{"compound": "ZrTiV2O8", "space_group": "C222", "system": "-1.5% uniaxial strain along [100]", "method": "GGA-PBEsol", "maximum first-shell V–neighbour separation r_max [Å]": 1.934, "strain averaged over the two transverse directions [%]": 0.656}
{"compound": "Co5PdNi", "space_group": "Cm", "system": "+2% biaxial strain in the (001) plane", "method": "EAM (force field)", "cell volume per atom [A^3/atom]": 11.9}
{"compound": "In3AlP2As2", "space_group": "Pmm2", "system": "-1.5% biaxial strain in the (001) plane", "method": "HSE06@PBE", "computed minimum direct band gap [eV]": 1.035}
{"compound": "W2MoSi6", "space_group": "C222", "method": "GGA-PBE", "cell volume per atom [A^3/atom]": 13.6}